When the TaVO₅(010) surface in P2₁/m (9.4 Å film) is calculated with DFT (PBE), the ionisation energy is 6.44 eV.
When the B_C defect (site 3 of 4) in Hf₆TaC₇ in C2/m (14.3% B) is calculated with DFT (PBE), the lattice parameter a is 10.90 Å, the lattice parameter b is 3.271 Å, the c is 9.864 Å, the average distance from the dopant site to its 6 nearest neighbors is 2.366 Å and the atomic volume change ΔΩ/Ω0 is 1.476 %.
We ran DFT (PBEsol) on the Ag₂In₅(001) surface in C2/m (7.1 Å film) and found that its specific surface energy is 0.54 J/m^2.
When Pb₂ZrTiO₆ in P4mm is calculated with DFT (r2SCAN), the atomic volume is 13.7 Å^3/atom.
We ran DFT (PBEsol) on ordered Cd₀.₂₅Zn₀.₇₅O in Pm (remark: doubtful: the gap is so narrow that the bands may be inverted) and found that its conduction-band effective mass is 0.07 mₑ.
We ran DFT (PBE) on the Al₃AsSb₂(112̄0) surface in P3m1 (10.6 Å film) and found that its theoretical minimum direct band gap is 0.815 eV.
We ran PET-MAD-S 1.6 (machine-learned potential) on the Nb₃VC₂N₂(112̄0) surface in P6̄m2 (5.4 Å film) and found that its specific surface energy is 1.88 J/m^2.
We ran WC on the (11-20) surface of SnSi4C3Ge2 in R3m (3.5 Å film) and found that its ionisation energy is 4.61 eV.
We ran DFT (PBE) on the ordered Cd₀.₅Hg₀.₅Se(112̄0) surface in P3m1 (8.7 Å film) and found that its CBM depth below vacuum is 4.28 eV.
We ran DFT (LDA) on the (11-20) surface of PbGe in R-3m (6.9 Å film) and found that its specific surface energy is 0.43 J/m^2.
We ran DFT (LDA) on the Ta₂O₅(010) surface in Pmmn (13.0 Å film) and found that its ionisation energy is 5.78 eV.
We ran DFT (LDA) on the In₂S₃(112̄0) surface in R3̄ (12.9 Å film) and found that its theoretical minimum direct band gap is 0.999 eV. As measured, bulk In2S3 (β, I41/amd) has a smallest direct gap of 2.03 eV (300 K, optical).
We ran DFT (PBE) on TiSnSSe₃ in Pm and found that its N(E) within ~0.2 eV of EF is 0.264 states/eV per atom.
When V₂NbB₂C in P3̄m1 is calculated with RPBE, the atomic volume is 10.5 Å^3/atom.
When the CaAl₂Si₂(112̄0) surface in P3̄m1 (4.2 Å film) is calculated with DFT (LDA), the CBM depth below vacuum is 3.81 eV.
When MoVS4 in P-3m1 is calculated with vdW-DF-C09, the N(E) within ~0.4 eV of EF is 0.303 states/eV per atom, the spin polarization near the Fermi level is -14.21 % and the highest spin moment of any atom is 0.653 Bohr magnetons.